First-principles data

Lu-substituted Pbca HfO2 (antipolar orthorhombic), Lu/(all cations) = 6.25%, compensating O vacancy site fraction = 1.56%, film constrained in plane to the (001) net of the polar phase, biaxially strained by 0%, own lowest-energy orientation, alloy modeled by one Hf30Lu2O63 SQS; r2SCAN+rVV10; effective coordination number of Lu 6.4; mean bond length of Lu 2.217 Å; effective coordination number of Hf 6.8; mean bond length of Hf 2.135 Å; effective coordination number of O 3.4; mean bond length of O 2.137 Å